With vdW-DF2, we obtain for the (11-20) facet of Al$_{3}$As$_{2}$Sb in P3m1, trigonal (10.3 Å film) an IP of 5.12 eV.
Calculations on Ag$_{3}$Cr$_{3}$SeS$_{2}$Te$_{3}$ in Cm, monoclinic with LDA yield a cell volume per atom of 20.4 A^3/atom.
Calculations on Mg2ZnCd5O8 in Pm with r²SCAN yield a harmonic mean of the directional hole effective masses of 0.544 m₀ and an E$_{mix}$ (ref. MgZn$_{3}$O$_{4}$ and MgCd$_{3}$O$_{4}$, both Pm) of 7.845 meV per atom.
With PBEsol, we obtain for Cr$_{2}$NCl in P3m1, trigonal (remark: doubtful) a lattice parameter a of 3.134 Å, a c-axis lattice parameter of 5.742 Å, a density of 5.215 g/cm^3, a mean nearest-neighbour (NN) spacing of 1.951 Å and a smallest interatomic separation of 1.810 Å.
With HSE06@PBE, we obtain for the (010) facet of AlAsN$_{2}$O in Cc, monoclinic (8.7 Å film) a calculated lowest direct band-gap energy E$_{dir}$ of 3.575 eV.
With PBEsol+D3(BJ), we obtain for LuTlAsCl in R3m, rhombohedral a calculated lowest direct band-gap energy E$_{dir}$ of 2.294 eV.
With PBE, we obtain for the (010) facet of TiMo in Cmmm, orthorhombic (16.4 Å film) a mean nearest-neighbour (NN) spacing of 2.679 Å, a slab thickness between the outermost nuclei of 13.97 Å and a smallest interatomic separation of 2.676 Å.
Calculations on a neutral $\mathrm{Va_{Se}}$ center in Sn$_{3}$Se$_{2}$Te in P-3m1, trigonal (24-atom cell, from the pure elements) with PBEsol yield an E$_{f}$ of 2.20 eV.
Calculations on a $\mathrm{Ti_{Hf}}$ center in HfZr$_{3}$CN$_{3}$ in Pmmm, orthorhombic (1 in 4) with PBEsol yield a substitution energy E$_{sub}$ of 0.51 eV.
Calculations on a (10-10)-oriented film of niobium nitride (about 10 Å thick, with Mo for the outermost Nb) with PBEsol yield a DOS within ~0.2 eV of E$_{F}$ of 0.428 states/eV per atom and an electron spin polarization in an energy window around E$_{F}$ of 31.04 %.
With PBEsol, we obtain for vanadium replacing Nb in Ti$_{2}$NbN$_{3}$ in I4/mmm, tetragonal (1 in 5) a DOS within ~0.4 eV of E$_{F}$ of 0.440 states/eV per atom.
Calculations on the (010) surface of Al4P3As in Cm (9.8 Å film) with PBE0@PBE yield an IP of 6.41 eV.
With PET-MAD-S 1.6 (machine-learned potential), we obtain for a $\mathrm{Al_{Hg}}$ center in BaHg in Pm-3m, cubic (1 in 16) a substitution energy E$_{sub}$ of 0.85 eV.
Calculations on a neutral $\mathrm{Va_{Ti}}$ center (site 1 of 2) in Ti$_{3}$W$_{3}$C$_{5}$ in Cm, monoclinic (33-atom cell) with r²SCAN+SOC yield a DOS within ~0.4 eV of E$_{F}$ of 0.314 states/eV per atom.
Calculations on the (010) facet of Li$_{3}$Al$_{2}$GaO$_{6}$ in C2/m, monoclinic (8.5 Å film) with PBEsol yield an electron affinity of 2.65 eV.
Calculations on a sheet of As2Te3 in C2/m (2 layers) with LDA yield an IP of 4.93 eV.